Simulation summary

HSE gives Sr_Pb in tetragonal PbTiO3 (P4mm) a sole stable charge state of 0.00 e.